Simulation summary

triclinic C20H28Br2N8 (P-1)
functional: r²SCAN+rVV10
formation energy from the elements: -0.05 eV atom⁻¹

orthorhombic BaAu5In2 (Pnma)
functional: r²SCAN
formation energy from the elements: -0.49 eV atom⁻¹

triclinic AuGaTe2 (P1)
functional: r²SCAN+rVV10
formation energy from the elements: -0.19 eV atom⁻¹

orthorhombic Fr2PbTe2 (Ibam)
functional: r²SCAN+rVV10
formation energy from the elements: -0.91 eV atom⁻¹

orthorhombic LaAgZn2 (Pnma)
functional: r²SCAN
formation energy from the elements: -0.34 eV atom⁻¹

orthorhombic PbSc2NpO8 (Cmmm)
functional: r²SCAN
formation energy from the elements: -2.83 eV atom⁻¹

rhombohedral TlAc2US6 (R3)
functional: r²SCAN+rVV10
formation energy from the elements: -1.83 eV atom⁻¹

rhombohedral AgHg6F12 (R-3)
functional: r²SCAN
formation energy from the elements: -1.49 eV atom⁻¹

monoclinic C5H12ClN (P21/c)
functional: r²SCAN+rVV10
formation energy from the elements: -0.26 eV atom⁻¹

orthorhombic Sr2NiRh2 (Cmce)
functional: r²SCAN
formation energy from the elements: -0.20 eV atom⁻¹

hexagonal MgTa2N3 (P63/mcm)
functional: r²SCAN
formation energy from the elements: -1.40 eV atom⁻¹

cubic WNi4Pt (F-43m)
functional: r²SCAN
formation energy from the elements: -0.11 eV atom⁻¹

monoclinic Na2InGaBr4 (P2/m)
functional: r²SCAN+rVV10
formation energy from the elements: -1.16 eV atom⁻¹

monoclinic Li2UZr2S6 (C2/m)
functional: r²SCAN
formation energy from the elements: -1.76 eV atom⁻¹

Ca2YSbO6 (R3)
functional: r²SCAN
formation energy from the elements: -2.92 eV atom⁻¹

monoclinic KCoSnO4 (P2/m)
functional: r²SCAN+U
formation energy from the elements: -1.67 eV atom⁻¹